Computed values

1. NbIr5Al4 (P4/mmm, tetragonal): GGA-PBEsol (remark: without LO-TO splitting) highest zone-center phonon frequency 447 cm⁻¹
2. LaLuAg2O2 (Imma, orthorhombic): MS1 formation energy -2.06 eV per atom
3. Zr2Co2Ag (Immm, orthorhombic), lattice parameters set to Zr2Co2Cu values: HSE calculated band gap 0.00 eV
4. Cd4Zn2Se2TeS3 (P1): PET-MAD-S 1.6 (machine-learned potential) shear modulus (Hill average) 19.04 GPa, Young's modulus (Hill average) 51.23 GPa, highest zone-centre vibration of the computed cell 303.8 cm⁻¹, energy of mixing from Cd2ZnSeTe2 and Cd2ZnSeS2 in the Cmc21 structure 12.87 meV/atom, Poisson's ratio (Hill average) 0.345, longitudinal speed of sound in a polycrystal 3.951 km/s